1. monoclinic Y4CdAuZn2 (P2/m), (2+2) SL: MACE-MPA-0 (machine-learned potential) bulk modulus 61 GPa